Calculated properties

When gaseous NiCl2(NCMe) (name: (acetonitrile)dichloronickel) is calculated with G0W0@ωB97X-D3(BJ)//ωB97X-D3(BJ) (remark: not checked against measurements), the BE of occupied level 7 (levels counted from the highest, degeneracies grouped) is 10.9 eV, the BE of occupied level 8 (levels counted from the highest, degeneracies grouped) is 11.0 eV, the BE of occupied level 9 (levels counted from the highest, degeneracies grouped) is 11.2 eV, the BE of occupied level 10 (levels counted from the highest, degeneracies grouped) is 11.2 eV, the BE of occupied level 11 (levels counted from the highest, degeneracies grouped) is 11.5 eV and the BE of occupied level 12 (levels counted from the highest, degeneracies grouped) is 11.6 eV. When gaseous Ru(CO)4(NCMe) (name: (acetonitrile)tetracarbonylruthenium) is calculated with G0W0@ωB97X-D3(BJ)//ωB97X-D3(BJ) (remark: not checked against measurements), the BE of occupied level 7 (levels counted from the highest, degeneracies grouped) is 16.6 eV, the BE of occupied level 8 (levels counted from the highest, degeneracies grouped) is 17.0 eV, the BE of occupied level 9 (levels counted from the highest, degeneracies grouped) is 18.2 eV, the BE of occupied level 10 (levels counted from the highest, degeneracies grouped) is 18.4 eV, the BE of occupied level 11 (levels counted from the highest, degeneracies grouped) is 18.7 eV and the BE of occupied level 12 (levels counted from the highest, degeneracies grouped) is 25.9 eV. We ran G0W0@ωB97X-D3(BJ)//ωB97X-D3(BJ) on gaseous SnHMe2 (name: hydridodimethyltin) (remark: not checked against measurements) and found that its BE of occupied level 7 (levels counted from the highest, degeneracies grouped) is 14.3 eV, its BE of occupied level 8 (levels counted from the highest, degeneracies grouped) is 15.0 eV, its BE of occupied level 9 (levels counted from the highest, degeneracies grouped) is 15.6 eV, its BE of occupied level 10 (levels counted from the highest, degeneracies grouped) is 22.1 eV and its BE of occupied level 11 (levels counted from the highest, degeneracies grouped) is 22.4 eV. We ran G0W0@ωB97X-D3(BJ)//ωB97X-D3(BJ) on gaseous IrH2F (name: fluorodihydridoiridium) (remark: not checked against measurements) and found that its BE of occupied level 7 (levels counted from the highest, degeneracies grouped) is 35.2 eV. We ran G0W0@ωB97X-D3(BJ)//ωB97X-D3(BJ) on gaseous Fe(PF3)2 (name: bis(trifluorophosphine)iron) (remark: not checked against measurements) and found that its BE of occupied level 7 (levels counted from the highest, degeneracies grouped) is 12.6 eV, its BE of occupied level 8 (levels counted from the highest, degeneracies grouped) is 13.6 eV, its BE of occupied level 9 (levels counted from the highest, degeneracies grouped) is 13.6 eV, its BE of occupied level 10 (levels counted from the highest, degeneracies grouped) is 15.3 eV, its BE of occupied level 11 (levels counted from the highest, degeneracies grouped) is 15.8 eV and its BE of occupied level 12 (levels counted from the highest, degeneracies grouped) is 16.9 eV. When gaseous Mo(C6H6)(CO)2 (name: (benzene)dicarbonylmolybdenum) is calculated with G0W0@ωB97X-D3(BJ)//ωB97X-D3(BJ) (remark: not checked against measurements), the BE of occupied level 7 (levels counted from the highest, degeneracies grouped) is 14.4 eV, the BE of occupied level 8 (levels counted from the highest, degeneracies grouped) is 14.6 eV, the BE of occupied level 9 (levels counted from the highest, degeneracies grouped) is 14.6 eV, the BE of occupied level 10 (levels counted from the highest, degeneracies grouped) is 15.4 eV, the BE of occupied level 11 (levels counted from the highest, degeneracies grouped) is 16.4 eV and the BE of occupied level 12 (levels counted from the highest, degeneracies grouped) is 17.7 eV. When gaseous Ir(OMe)3 (name: trimethoxoiridium) is calculated with G0W0@ωB97X-D3(BJ)//ωB97X-D3(BJ) (remark: not checked against measurements), the BE of occupied level 7 (levels counted from the highest, degeneracies grouped) is 15.3 eV, the BE of occupied level 8 (levels counted from the highest, degeneracies grouped) is 15.4 eV, the BE of occupied level 9 (levels counted from the highest, degeneracies grouped) is 15.5 eV, the BE of occupied level 10 (levels counted from the highest, degeneracies grouped) is 15.8 eV, the BE of occupied level 11 (levels counted from the highest, degeneracies grouped) is 16.4 eV and the BE of occupied level 12 (levels counted from the highest, degeneracies grouped) is 22.3 eV. When gaseous MoCl3Br (name: bromotrichloromolybdenum) is calculated with G0W0@ωB97X-D3(BJ)//ωB97X-D3(BJ) (remark: not checked against measurements), the BE of occupied level 7 (levels counted from the highest, degeneracies grouped) is 13.1 eV, the BE of occupied level 8 (levels counted from the highest, degeneracies grouped) is 13.1 eV, the BE of occupied level 9 (levels counted from the highest, degeneracies grouped) is 13.4 eV, the BE of occupied level 10 (levels counted from the highest, degeneracies grouped) is 13.9 eV, the BE of occupied level 11 (levels counted from the highest, degeneracies grouped) is 14.0 eV and the BE of occupied level 12 (levels counted from the highest, degeneracies grouped) is 24.4 eV. We ran G0W0@ωB97X-D3(BJ)//ωB97X-D3(BJ) on gaseous Cr(acac)2 (name: bis(acetylacetonato)chromium) (remark: not checked against measurements) and found that its BE of occupied level 7 (levels counted from the highest, degeneracies grouped) is 9.7 eV, its BE of occupied level 8 (levels counted from the highest, degeneracies grouped) is 10.1 eV, its BE of occupied level 9 (levels counted from the highest, degeneracies grouped) is 10.7 eV, its BE of occupied level 10 (levels counted from the highest, degeneracies grouped) is 11.2 eV, its BE of occupied level 11 (levels counted from the highest, degeneracies grouped) is 11.6 eV and its BE of occupied level 12 (levels counted from the highest, degeneracies grouped) is 12.2 eV. We ran G0W0@ωB97X-D3(BJ)//ωB97X-D3(BJ) on gaseous Hf(SH) (name: (sulfanyl)hafnium) (remark: not checked against measurements) and found that its BE of occupied level 7 (levels counted from the highest, degeneracies grouped) is 21.9 eV. We ran G0W0@ωB97X-D3(BJ)//ωB97X-D3(BJ) on gaseous SeI3 (name: selenium triiodide) (remark: not checked against measurements) and found that its BE of occupied level 7 (levels counted from the highest, degeneracies grouped) is 10.3 eV, its BE of occupied level 8 (levels counted from the highest, degeneracies grouped) is 10.7 eV, its BE of occupied level 9 (levels counted from the highest, degeneracies grouped) is 11.9 eV, its BE of occupied level 10 (levels counted from the highest, degeneracies grouped) is 12.5 eV, its BE of occupied level 11 (levels counted from the highest, degeneracies grouped) is 13.2 eV and its BE of occupied level 12 (levels counted from the highest, degeneracies grouped) is 13.4 eV. When gaseous SiEt4 (name: tetraethylsilane) is calculated with G0W0@ωB97X-D3(BJ)//ωB97X-D3(BJ), the BE of occupied level 7 (levels counted from the highest, degeneracies grouped) is 14.4 eV, the BE of occupied level 8 (levels counted from the highest, degeneracies grouped) is 15.5 eV, the BE of occupied level 9 (levels counted from the highest, degeneracies grouped) is 15.9 eV and the BE of occupied level 10 (levels counted from the highest, degeneracies grouped) is 19.8 eV. We ran G0W0@ωB97X-D3(BJ)//ωB97X-D3(BJ) on gaseous Co(CO)2(NO) (name: dicarbonyl(nitrosyl)cobalt) (remark: not checked against measurements; spin-contaminated) and found that its BE of occupied level 7 (levels counted from the highest, degeneracies grouped) is 9.6 eV, its BE of occupied level 8 (levels counted from the highest, degeneracies grouped) is 9.9 eV, its BE of occupied level 9 (levels counted from the highest, degeneracies grouped) is 10.4 eV, its BE of occupied level 10 (levels counted from the highest, degeneracies grouped) is 14.7 eV, its BE of occupied level 11 (levels counted from the highest, degeneracies grouped) is 14.8 eV and its BE of occupied level 12 (levels counted from the highest, degeneracies grouped) is 15.3 eV. We ran G0W0@ωB97X-D3(BJ)//ωB97X-D3(BJ) on gaseous GeClBr (name: bromochlorogermylene) (remark: not checked against measurements) and found that its BE of occupied level 7 (levels counted from the highest, degeneracies grouped) is 24.1 eV and its BE of occupied level 8 (levels counted from the highest, degeneracies grouped) is 25.3 eV. We ran G0W0@ωB97X-D3(BJ)//ωB97X-D3(BJ) on gaseous Ge(MeCp)2 (name: bis(methylcyclopentadienyl)germanium) and found that its BE of occupied level 7 (levels counted from the highest, degeneracies grouped) is 12.8 eV, its BE of occupied level 8 (levels counted from the highest, degeneracies grouped) is 13.2 eV, its BE of occupied level 9 (levels counted from the highest, degeneracies grouped) is 13.4 eV, its BE of occupied level 10 (levels counted from the highest, degeneracies grouped) is 14.4 eV, its BE of occupied level 11 (levels counted from the highest, degeneracies grouped) is 16.1 eV and its BE of occupied level 12 (levels counted from the highest, degeneracies grouped) is 16.4 eV. We ran G0W0@ωB97X-D3(BJ)//ωB97X-D3(BJ) on gaseous TiCl2Br2 (name: dibromodichlorotitanium) (remark: not checked against measurements) and found that its BE of occupied level 7 (levels counted from the highest, degeneracies grouped) is 12.8 eV, its BE of occupied level 8 (levels counted from the highest, degeneracies grouped) is 13.0 eV, its BE of occupied level 9 (levels counted from the highest, degeneracies grouped) is 13.5 eV, its BE of occupied level 10 (levels counted from the highest, degeneracies grouped) is 13.9 eV, its BE of occupied level 11 (levels counted from the highest, degeneracies grouped) is 24.4 eV and its BE of occupied level 12 (levels counted from the highest, degeneracies grouped) is 25.2 eV. When gaseous NbF5(thf) (name: pentafluoro(tetrahydrofuran)niobium) is calculated with G0W0@ωB97X-D3(BJ)//ωB97X-D3(BJ) (remark: not checked against measurements), the BE of occupied level 7 (levels counted from the highest, degeneracies grouped) is 14.9 eV, the BE of occupied level 8 (levels counted from the highest, degeneracies grouped) is 15.0 eV, the BE of occupied level 9 (levels counted from the highest, degeneracies grouped) is 15.4 eV, the BE of occupied level 10 (levels counted from the highest, degeneracies grouped) is 15.9 eV, the BE of occupied level 11 (levels counted from the highest, degeneracies grouped) is 16.0 eV and the BE of occupied level 12 (levels counted from the highest, degeneracies grouped) is 16.1 eV. We ran G0W0@ωB97X-D3(BJ)//ωB97X-D3(BJ) on gaseous WSCl (name: chlorosulfidotungsten) (remark: not checked against measurements) and found that its BE of occupied level 7 (levels counted from the highest, degeneracies grouped) is 12.5 eV, its BE of occupied level 8 (levels counted from the highest, degeneracies grouped) is 12.7 eV, its BE of occupied level 9 (levels counted from the highest, degeneracies grouped) is 13.9 eV, its BE of occupied level 10 (levels counted from the highest, degeneracies grouped) is 20.8 eV and its BE of occupied level 11 (levels counted from the highest, degeneracies grouped) is 24.9 eV. We ran G0W0@ωB97X-D3(BJ)//ωB97X-D3(BJ) on gaseous TiBr4 (name: titanium tetrabromide) (remark: not checked against measurements) and found that its BE of occupied level 7 (levels counted from the highest, degeneracies grouped) is 24.7 eV. We ran G0W0@ωB97X-D3(BJ)//ωB97X-D3(BJ) on gaseous Mo(NCMe)2 (name: bis(acetonitrile)molybdenum) (remark: not checked against measurements) and found that its BE of occupied level 7 (levels counted from the highest, degeneracies grouped) is 11.2 eV, its BE of occupied level 8 (levels counted from the highest, degeneracies grouped) is 11.8 eV, its BE of occupied level 9 (levels counted from the highest, degeneracies grouped) is 12.2 eV, its BE of occupied level 10 (levels counted from the highest, degeneracies grouped) is 12.5 eV, its BE of occupied level 11 (levels counted from the highest, degeneracies grouped) is 13.2 eV and its BE of occupied level 12 (levels counted from the highest, degeneracies grouped) is 13.7 eV. We ran G0W0@ωB97X-D3(BJ)//ωB97X-D3(BJ) on gaseous CH2FCH2 (name: 2-fluoroethyl radical) (remark: not checked against measurements) and found that its BE of occupied level 7 (levels counted from the highest, degeneracies grouped) is 17.1 eV, its BE of occupied level 8 (levels counted from the highest, degeneracies grouped) is 17.5 eV, its BE of occupied level 9 (levels counted from the highest, degeneracies grouped) is 17.5 eV, its BE of occupied level 10 (levels counted from the highest, degeneracies grouped) is 20.6 eV, its BE of occupied level 11 (levels counted from the highest, degeneracies grouped) is 21.2 eV and its BE of occupied level 12 (levels counted from the highest, degeneracies grouped) is 24.5 eV. We ran G0W0@ωB97X-D3(BJ)//ωB97X-D3(BJ) on gaseous LaH(NEtMe)2 (name: bis(ethylmethylamido)hydridolanthanum) (remark: not checked against measurements) and found that its BE of occupied level 7 (levels counted from the highest, degeneracies grouped) is 12.7 eV, its BE of occupied level 8 (levels counted from the highest, degeneracies grouped) is 13.3 eV, its BE of occupied level 9 (levels counted from the highest, degeneracies grouped) is 13.7 eV, its BE of occupied level 10 (levels counted from the highest, degeneracies grouped) is 14.3 eV, its BE of occupied level 11 (levels counted from the highest, degeneracies grouped) is 14.4 eV and its BE of occupied level 12 (levels counted from the highest, degeneracies grouped) is 14.8 eV. When gaseous Fe(OAc)3 (name: tris(acetato)iron) is calculated with G0W0@ωB97X-D3(BJ)//ωB97X-D3(BJ) (remark: not checked against measurements), the BE of occupied level 7 (levels counted from the highest, degeneracies grouped) is 12.9 eV, the BE of occupied level 8 (levels counted from the highest, degeneracies grouped) is 13.3 eV, the BE of occupied level 9 (levels counted from the highest, degeneracies grouped) is 13.9 eV, the BE of occupied level 10 (levels counted from the highest, degeneracies grouped) is 14.0 eV, the BE of occupied level 11 (levels counted from the highest, degeneracies grouped) is 14.2 eV and the BE of occupied level 12 (levels counted from the highest, degeneracies grouped) is 14.5 eV. When gaseous B(iPr)Cl2 (name: dichloro(isopropyl)borane) is calculated with G0W0@ωB97X-D3(BJ)//ωB97X-D3(BJ), the BE of occupied level 7 (levels counted from the highest, degeneracies grouped) is 14.1 eV, the BE of occupied level 8 (levels counted from the highest, degeneracies grouped) is 14.2 eV, the BE of occupied level 9 (levels counted from the highest, degeneracies grouped) is 14.9 eV, the BE of occupied level 10 (levels counted from the highest, degeneracies grouped) is 15.5 eV, the BE of occupied level 11 (levels counted from the highest, degeneracies grouped) is 16.0 eV and the BE of occupied level 12 (levels counted from the highest, degeneracies grouped) is 17.1 eV.